DFT results

Calculations on amorphous Si77B18C5 at 2.479 g/cm³ with r2SCAN+rVV10 (remark: a learned potential made the glass) yield a pressure of 1.1 GPa.
Calculations on amorphous C94H6 at 3.468 g/cm³ with r2SCAN+rVV10 (remark: a learned potential made the glass; the glass is under strong stress) yield a pressure of 35.5 GPa.
With r2SCAN+rVV10, we obtain for amorphous SiB:H (77 at.% Si, 18 at.% B and 5 at.% H, 2.435 g/cm3) (remark: a learned potential made the glass) a pressure of 1.8 GPa.
With r2SCAN+rVV10, we obtain for amorphous Si:H (74 at.% Si and 26 at.% H, 2.272 g/cm3) (remark: a learned potential made the glass) a pressure of 5.8 GPa.
With r2SCAN+rVV10, we obtain for amorphous SiCN:H (47 at.% Si, 30 at.% C, 17 at.% N and 6 at.% H, 2.497 g/cm3) (remark: a learned potential made the glass) a pressure of -9.5 GPa.
With r2SCAN+rVV10, we obtain for amorphous SiC:H (29 at.% Si, 42 at.% C and 29 at.% H, 2.321 g/cm3) (remark: a learned potential made the glass) a pressure of -0.5 GPa.
Calculations on amorphous SiC0.333 (2.384 g/cm3) with r2SCAN+rVV10 (remark: a learned potential made the glass) yield a pressure of -4.4 GPa.
With r2SCAN+rVV10, we obtain for amorphous BCN (atomic ratio B:C:N = 62:9:29, 3.236 g/cm3) (remark: a learned potential made the glass; the glass is under strong stress) a pressure of 27.5 GPa.